An O atom (bonded to 2 In and 2 Zn; to 2 In and 1 Zn without the defect; 2.56 Å from the defect) at an O vacancy holding one H (charge -1; as H on metal; the missing O was bonded to 2 In and 2 Zn; nearest metals Zn at 1.7 Å, Zn at 2.0 Å, In at 2.1 Å, In at 2.1 Å and In at 3.1 Å) in non-crystalline In–Ga–Zn oxide with [In]:[Ga]:[Zn] = 1:1:2 was studied in HSE06 on r²SCAN geometries (remark: such values missed their lab check; a learned potential made the glass; it may ionize in a larger cell; metals trap two of the electrons, and in HSE06 such forms are almost never as stable as charge +1), where its ¹⁷O quadrupolar coupling constant C_Q equals -2.03 MHz.
An O atom (bonded to 1 Ga and 3 Zn; 3.06 Å from the defect) at an O vacancy with one H 2.7 Å away (charge -1; as H on metal; the missing O was bonded to 1 In, 1 Ga and 1 Zn; the metals nearest to the vacant site are Ga at 1.6 Å, Zn at 1.7 Å, In at 2.3 Å, Zn at 3.2 Å and Zn at 3.7 Å) in non-crystalline In–Ga–Zn oxide with [In]:[Ga]:[Zn] = 5:1:6 was studied in LAK on r²SCAN geometries (remark: such values missed their lab check; a learned potential made the glass; it may ionize in a larger cell; metals trap two of the electrons, and in HSE06 such forms are almost never as stable as charge +1), where its ¹⁷O quadrupolar coupling constant C_Q equals -1.73 MHz.
Within HSE06 on r²SCAN geometries, an O atom (bonded to 1 In and 2 Ga; 3.68 Å from the defect) at an O vacancy holding two H (charge +2; as one H on metal and a hydroxyl; the missing O was bonded to 3 Ga; nearest metals Ga at 1.8 Å, Ga at 2.1 Å, Ga at 2.1 Å, Ga at 3.1 Å and Ga at 3.6 Å) in non-crystalline In-Ga oxide of metal composition In:Ga = 1:5 (remark: such values missed their lab check; a learned potential made the glass) is found to have a ¹⁷O quadrupolar coupling constant C_Q of 5.72 MHz.
Within r2SCAN, an O atom (bonded to 4 Zn; 3.65 Å from the defect) at an O vacancy (charge +2; the missing O was bonded to 2 Ga and 2 Zn; nearest metals Ga at 2.1 Å, Zn at 2.2 Å, Zn at 2.4 Å, Ga at 2.4 Å and Zn at 3.2 Å) in non-crystalline In–Ga–Zn oxide with [In]:[Ga]:[Zn] = 2:1:3 (remark: such values missed their lab check; a learned potential made the glass) is found to have a ¹⁷O quadrupolar coupling constant C_Q of 3.79 MHz and an asymmetry parameter η of the electric field gradient tensor of 0.36.